Compound	Space group	Theory	Formation energy per atom [eV per atom]	experiment
monoclinic KV$_{2}$H$_{5}$	C2/m	r2SCAN	-0.17	-
monoclinic NaCuS$_{2}$	C2/m	HSE06	-0.51	-
tetragonal LiMg$_{2}$NiO$_{4}$	P4/mmm	r2SCAN+U	-2.19	-
tetragonal AcFeSi	P4/nmm	r2SCAN+rVV10	-0.38	-
cubic Ba$_{2}$AlSbO$_{6}$	Fm$\bar{3}$m	r2SCANh	-2.71	-
orthorhombic BaF$_{2}$·H$_{2}$O	Imm2	r2SCAN+rVV10	-2.60	-
monoclinic As$_{2}$SeS$_{2}$	Cm	r2SCAN+rVV10	-0.12	-
trigonal ordered Ba$_{0.5}$Ca$_{0.5}$Fe$_{2}$O$_{4}$	P$\bar{3}$1m	r2SCAN+U	-2.19	-
tetragonal CuMgN	I4/mmm	HSE06	-0.37	-
SrCaGe	Pnma	r2SCAN	-0.73	-
tetragonal CoMnTeO$_{6}$	P$\bar{4}$2$_{1}$m	r2SCAN+U	-1.43	-
monoclinic CrC$_{2}$O$_{4}$	C2/m	r2SCAN+U	-1.41	-
tetragonal CrV$_{2}$O$_{6}$	P4$_{2}$/mnm	PBE	-2.21	-
monoclinic LiBaSi$_{2}$BO$_{7}$	C2	r2SCAN	-2.97	-
hexagonal Ba$_{3}$MnN$_{3}$	P6$_{3}$/m	r2SCAN	-0.82	-
V3Al	Fm-3m	r2SCAN	-0.28	-
tetragonal RbCoO$_{2}$	I$\bar{4}$2d	HSE06	-1.41	-
trigonal vanadium phosphorus trisulfide	P$\bar{3}$1m	r2SCAN+rVV10	-0.79	-
tetragonal Re$_{2}$NiIr$_{2}$	I4/mmm	r2SCAN	-0.08	-
trigonal CeIrPtB	P3$_{2}$12	PBE	-0.77	-
hexagonal manganic fluoride	P6/m	HSE06	-2.72	MnF3 (C2/c): formation enthalpy -256 kcal/mol (298 K, mass spectrometry and calorimetry)
tetragonal CsSrTaO$_{4}$	P4/nmm	r2SCAN	-2.96	-
NiCuAl2	P4/mmm	r2SCAN	-0.47	-
trigonal LiCrVF$_{6}$	P$\bar{3}$1c	PBE	-2.69	-